Simulation summary

crystal  system  method  remark  ⁷¹Ga quadrupole coupling C_Q (eQV_zz/h) [MHz]  η (EFG)
amorphous InGaZnO4 of low density (5.24 g/cm³)  Ga atom (bonded to 4 O; 3.58 Å from the defect) at interstitial H (charge -1; as a hydroxyl; nearest metals Zn at 2.7 Å, In at 2.7 Å, Ga at 3.0 Å, Ga at 3.1 Å and In at 3.2 Å)  r2SCAN  such values missed their lab check; a learned potential made the glass; metals trap two of the electrons, and in HSE06 such forms are almost never as stable as charge +1; includes a lasting rearrangement of the glass; the sign means little, as η is near 1  -17.9  0.91